First-principles data

[r²SCAN+rVV10] adsorbate-free Rh(111), C atom (in C2H5; bonded to 2 H and C, and to Rh of the surface) of the adsorbed product of the step ZnEt2 → ZnEt* + Et*, areal coverage of 1.01 per square nanometer (remark: the product may have lower forms): shortest C–H bond length = 1.09 angstrom, maximum C–H bond length = 1.10 angstrom, interatomic distance between bonded C atoms = 1.51 angstrom, C–Rh(surf) bond length = 2.08 angstrom, vertical position with respect to the top non-H surface atom prior to adsorption = 2.2 angstrom
[r²SCAN+rVV10] (2×2)-O_hcp/Ru(0001) at θ_O = 0.25, C atom (in C2H5; bonded to 3 H and C) of reacted GaEt3 (split into C4H10Ga (on Ru) and C2H5 (on Ru)), areal coverage of 0.99 per square nanometer (remark: other products may be lower): shortest C–H bond length = 1.09 angstrom, maximum C–H bond length = 1.10 angstrom, interatomic distance between bonded C atoms = 1.52 angstrom, vertical position with respect to the top non-H surface atom prior to adsorption = 1.8 angstrom
[r²SCAN+rVV10] bare CoSi2(111), ending in a Si-Co-Si trilayer, C atom (bonded to 3 H and O) of intact adsorbed SiMe3(OMe), coverage 0.91 per nm²: shortest C–H bond length = 1.08 angstrom, maximum C–H bond length = 1.09 angstrom, carbon–oxygen bond length = 1.46 angstrom, vertical position with respect to the top non-H surface atom prior to adsorption = 2.5 angstrom
[r²SCAN+rVV10] adsorbate-free Ir(111), C atom (bonded to 3 H and N; one of 6 alike) of intact adsorbed SiH(NMe2)3, areal coverage of 0.98 per square nanometer (remark: at best metastable, as a reacted form is lower): shortest C–H bond length = 1.09 angstrom, maximum C–H bond length = 1.10 angstrom, carbon–nitrogen bond length = 1.45 angstrom, vertical position with respect to the top non-H surface atom prior to adsorption = 3.3 angstrom
[r²SCAN+rVV10] Si0.5Ge0.5(100)-(2×1), with one H on each dimer atom, C atom (in C4H9O; bonded to 2 H, O and C) of reacted butanal (turned into C4H9O (with H from the slab, on Si)), coverage 0.82 per nm² (remark: one random arrangement of the alloy; other products may be lower): shortest C–H bond length = 1.09 angstrom, maximum C–H bond length = 1.10 angstrom, carbon–oxygen bond length = 1.44 angstrom, interatomic distance between bonded C atoms = 1.51 angstrom, vertical position with respect to the top non-H surface atom prior to adsorption = 1.9 angstrom
[r²SCAN+rVV10] Si(100)-(2×1), with one Cl on each dimer atom, C atom (in C2H5; bonded to 2 H and C, and to Si of the surface) of reacted GaEt3 (split into C4H10ClGa (with Cl from the slab, with no bond to the surface) and C2H5 (on Si)), coverage 0.85 per nm² (remark: other products may be lower): shortest C–H bond length = 1.09 angstrom, maximum C–H bond length = 1.10 angstrom, interatomic distance between bonded C atoms = 1.52 angstrom, C–Si(surf) bond length = 1.88 angstrom, vertical position with respect to the top non-H surface atom prior to adsorption = 0.0 angstrom
[r²SCAN+rVV10] a-SiO2 functionalized with OH at 4.1 groups/nm², C atom (in a molecule with no bond to the surface; bonded to 3 H and C) of intact adsorbed MeCHO, areal coverage of 0.69 per square nanometer (remark: one small patch, and a learned potential made the glass; the surface is metastable, as it has a lower form; at best metastable, as a reacted form is lower): shortest C–H bond length = 1.09 angstrom, maximum C–H bond length = 1.10 angstrom, interatomic distance between bonded C atoms = 1.48 angstrom, vertical position with respect to the top non-H surface atom prior to adsorption = -0.7 angstrom
[r²SCAN+rVV10] bare, unpassivated amorphous InGaZnO4, C atom (bonded to 3 H and In; C-In 2.18 Å) of intact adsorbed (3-dimethylaminopropyl)dimethylindium, areal coverage of 0.86 per square nanometer (remark: one small patch, and a learned potential made the glass; partly dissociated, with a bond stretched by over 18%; at best metastable, as a reacted form is lower): shortest C–H bond length = 1.09 angstrom, maximum C–H bond length = 1.10 angstrom, vertical position with respect to the top non-H surface atom prior to adsorption = 0.8 angstrom
[r²SCAN+rVV10] a-Si3N4 with 4.3 NH2/nm² and 4.3 NH/nm², C atom (bonded to 3 H and Al; one of 2 alike) of intact adsorbed AlMe2Cl, areal coverage of 0.86 per square nanometer (remark: one small patch, and a learned potential made the glass; the surface is metastable, as it has a lower form): shortest C–H bond length = 1.09 angstrom, maximum C–H bond length = 1.10 angstrom, carbon–aluminum bond length = 1.96 angstrom, vertical position with respect to the top non-H surface atom prior to adsorption = 1.9 angstrom
[r²SCAN+rVV10] clean (110)-oriented RuAl surface, C atom (bonded to 2 H, N and C; one of 2 alike) of intact adsorbed HNEt2, areal coverage of 1.00 per square nanometer: shortest C–H bond length = 1.09 angstrom, maximum C–H bond length = 1.10 angstrom, carbon–nitrogen bond length = 1.49 angstrom, interatomic distance between bonded C atoms = 1.51 angstrom, vertical position with respect to the top non-H surface atom prior to adsorption = 3.2 angstrom
[r²SCAN+rVV10] adsorbate-free Co(0001), C atom (in C2H5; bonded to 3 H and C, and to Co of the surface) of reacted AlEt3 (split into C4H10Al (on Co) and C2H5 (on Co)), areal coverage of 1.19 per square nanometer (remark: other products may be lower): shortest C–H bond length = 1.09 angstrom, maximum C–H bond length = 1.13 angstrom, interatomic distance between bonded C atoms = 1.53 angstrom, C–Co(surf) bond length = 2.36 angstrom, vertical position with respect to the top non-H surface atom prior to adsorption = 2.5 angstrom
[r²SCAN+rVV10] clean (110)-oriented NiAl surface, C atom (bonded to 3 H and N; one of 8 alike) of intact adsorbed Hf(NMe2)4, areal coverage of 1.08 per square nanometer: shortest C–H bond length = 1.09 angstrom, maximum C–H bond length = 1.10 angstrom, carbon–nitrogen bond length = 1.47 angstrom, vertical position with respect to the top non-H surface atom prior to adsorption = 3.0 angstrom
[r²SCAN+rVV10] hydroxylated wz-ZnO(0001) (5.6 μ-OH nm⁻²), C atom (in CH3; bonded to 3 H, and to Zn of the surface) of reacted InMe3 (split into C2H6In (on O) and CH3 (on Zn)), areal coverage of 0.92 per square nanometer (remark: the slab has an unscreened polarization field; other products may be lower): shortest C–H bond length = 1.09 angstrom, maximum C–H bond length = 1.10 angstrom, C–Zn(surf) bond length = 1.98 angstrom, vertical position with respect to the top non-H surface atom prior to adsorption = 0.8 angstrom
[r²SCAN+rVV10] hydroxylated m-HfO2(-111) slab with 2.3 singly coordinated and 2.3 bridge-bonded OH groups per nm² of surface, C atom (bonded to 3 H and N; one of 2 alike) of intact adsorbed 1,3-dimethylimidazol-2-ylidene, areal coverage of 0.76 per square nanometer: shortest C–H bond length = 1.08 angstrom, maximum C–H bond length = 1.10 angstrom, carbon–nitrogen bond length = 1.46 angstrom, vertical position with respect to the top non-H surface atom prior to adsorption = 1.2 angstrom
[r²SCAN+rVV10] clean (100)-oriented MgO surface, C atom (bonded to 3 H and Al; one of 2 alike) of intact adsorbed AlMe3, areal coverage of 0.71 per square nanometer: shortest C–H bond length = 1.09 angstrom, maximum C–H bond length = 1.10 angstrom, carbon–aluminum bond length = 1.99 angstrom, vertical position with respect to the top non-H surface atom prior to adsorption = 2.8 angstrom
[r²SCAN+rVV10] gaseous tris(dimethylamido)gallium (Ga(NMe2)3), C atom (bonded to 3 H and N; one of 6 alike), isolated-molecule calculation: shortest C–H bond length = 1.09 angstrom, maximum C–H bond length = 1.10 angstrom, carbon–nitrogen bond length = 1.44 angstrom
[r²SCAN+rVV10] Mo(110), with half a layer of O in threefold hollows (2×1), C atom (in CH3; bonded to 3 H, and to 3 Mo of the surface) of reacted InMe3 (split into CH3In (on Mo) and 2 × CH3 (on Mo)), coverage 0.89 per nm² (remark: other products may be lower): shortest C–H bond length = 1.10 angstrom, maximum C–H bond length = 1.13 angstrom, shortest adsorbate–surface C–Mo distance = 2.35 angstrom, maximum bond length r_max(C–Mo_surf) = 2.60 angstrom, vertical position with respect to the top non-H surface atom prior to adsorption = 0.7 angstrom
[r²SCAN+rVV10] bare bixbyite In2O3(111), C atom (in C3H9Si; bonded to 3 H and Si; C-Si 1.88 Å) of the adsorbed product of the step SiMe3(NMe2) → SiMe3* + NMe2*, coverage 0.56 per nm² (remark: the product may have lower forms): shortest C–H bond length = 1.09 angstrom, maximum C–H bond length = 1.10 angstrom, vertical position with respect to the top non-H surface atom prior to adsorption = 2.1 angstrom
[r²SCAN+rVV10] clean (10-10)-oriented GaN surface, C atom (in CH3; bonded to 3 H, and to N of the surface) of reacted InMe3 (split into CH3In (on Ga and N), CH3 (on N) and CH3 (on Ga)), areal coverage of 1.01 per square nanometer (remark: other products may be lower): shortest C–H bond length = 1.09 angstrom, maximum C–H bond length = 1.11 angstrom, C–N(surf) bond length = 1.48 angstrom, vertical position with respect to the top non-H surface atom prior to adsorption = 1.4 angstrom
[r²SCAN+rVV10] surface-hydroxylated (0001) α-Al2O3 (areal density of bridging OH = 15.3 nm⁻²), C atom (in CH3AlCl; bonded to 3 H and Al) of the adsorbed product of the step O-H* + AlMe2Cl → O-AlMeCl* + CH4, areal coverage of 0.73 per square nanometer (remark: the product may have lower forms): shortest C–H bond length = 1.09 angstrom, maximum C–H bond length = 1.10 angstrom, carbon–aluminum bond length = 2.00 angstrom, vertical position with respect to the top non-H surface atom prior to adsorption = 2.6 angstrom
[r²SCAN+rVV10] bare cubic TaN(100), distorted, C atom (bonded to 3 H and Al, and to Ta of the surface; one of 2 alike) of intact adsorbed AlMe3, coverage 0.65 per nm² (remark: the thin slab distorts; the surface is metastable, as it has a lower form): shortest C–H bond length = 1.09 angstrom, maximum C–H bond length = 1.10 angstrom, carbon–aluminum bond length = 2.04 angstrom, C–Ta(surf) bond length = 2.53 angstrom, vertical position with respect to the top non-H surface atom prior to adsorption = 1.9 angstrom
[r²SCAN+rVV10] clean (001)-oriented C54 TiSi2 surface, C atom (bonded to 3 H and C) of intact adsorbed acetic acid, areal coverage of 0.64 per square nanometer (remark: the thin slab distorts; the surface is metastable, as it has a lower form): shortest C–H bond length = 1.09 angstrom, maximum C–H bond length = 1.10 angstrom, interatomic distance between bonded C atoms = 1.50 angstrom, vertical position with respect to the top non-H surface atom prior to adsorption = 3.0 angstrom
[r²SCAN+rVV10] pristine (010) facet of Pnma NiSi (smallest lattice constant b), C atom (bonded to 3 H and Al, and to Ni of the surface; C-Al 2.08 Å, C-surface Ni 2.20 Å) of intact adsorbed AlMe3, areal coverage of 0.89 per square nanometer (remark: the thin slab distorts; the surface is metastable, as it has a lower form; at best metastable, as a reacted form is lower): shortest C–H bond length = 1.09 angstrom, maximum C–H bond length = 1.10 angstrom, vertical position with respect to the top non-H surface atom prior to adsorption = 2.4 angstrom
[r²SCAN+rVV10] bare Ge(100) in the p(2×2) buckled-dimer reconstruction, C atom (in C9H24HfN3; bonded to 3 H and C; C-C 1.52 Å) of the adsorbed product of the step Hf(NEtMe)4 → Hf(NEtMe)3* + NEtMe*, areal coverage of 0.78 per square nanometer (remark: the product may have lower forms): shortest C–H bond length = 1.09 angstrom, maximum C–H bond length = 1.10 angstrom, vertical position with respect to the top non-H surface atom prior to adsorption = 3.9 angstrom